First-principles data

| Formula | System | Functional | Remark | Result |
|---|---|---|---|---|
| amorphous 1:3:6 indium-gallium-zinc oxide | Zn atom (bonded to 4 O; 3.75 Å from the defect) at an O vacancy (charge +2; the missing O was bonded to 1 In, 2 Ga and 1 Zn; nearest metals Zn at 2.3 Å, In at 2.6 Å, Ga at 2.8 Å, Ga at 2.9 Å and Ga at 3.1 Å) | HSE06 on r2SCAN geometries | such values missed their lab check; a learned potential made the glass | C_Q(⁶⁷Zn) 42.4 MHz |
| reduced-density amorphous InGaZnO$_4$ (ρ = 5.24 g cm⁻³) | Zn atom (bonded to 4 O; 3.20 Å from the defect) at interstitial H (charge +1; as a hydroxyl; nearest metals Ga at 2.4 Å, In at 2.6 Å, Zn at 3.2 Å, Zn at 3.4 Å and Ga at 3.8 Å) | LAK on r2SCAN geometries | such values missed their lab check; a learned potential made the glass; the structure isn't a minimum in HSE06 | C_Q(⁶⁷Zn) 32.4 MHz |
| amorphous gallium zinc oxide with an atomic Ga:Zn ratio of 1:2 | Zn atom (bonded to 4 O at 1.90 to 2.21 Å), quenched sample no. 2, free of defects | r2SCAN with semicore states | such values missed their lab check; a learned potential made the glass | C_Q(⁶⁷Zn) 27.6 MHz |
| amorphous 1:1:4 indium-gallium-zinc oxide | Zn atom (bonded to 4 O; 3.36 Å from the defect) at an O vacancy (charge +2; the missing O was bonded to 1 In, 1 Ga and 1 Zn; nearest metals In at 2.2 Å, Zn at 2.3 Å, Ga at 2.8 Å, Zn at 3.1 Å and Zn at 3.4 Å) | r²SCAN | such values missed their lab check; a learned potential made the glass | C_Q(⁶⁷Zn) -14.1 MHz; electric field gradient asymmetry parameter 0.18 |